First-principles data

| formula | case | theory | remark | activation barrier relative to the adsorbed reactant [eV] | energy of the activated complex relative to the reactant in the gas phase [eV] | transition-state energy relative to that on the clean surface, both referenced to the gas phase [eV] |
|---|---|---|---|---|---|---|
| the reaction Al(CH3)2Cl* → Al(CH3)2* + Cl* on Al/Ni-terminated NiAl(110) precovered with 12.8 Al per nm² | 0.94 nm² cell | optB88-vdW//rev-vdW-DF2 | the same calculation in rev-vdW-DF2 missed its lab check on clean surfaces' barriers; further bonds break past the saddle | 0.37 | -0.90 | 0.04 |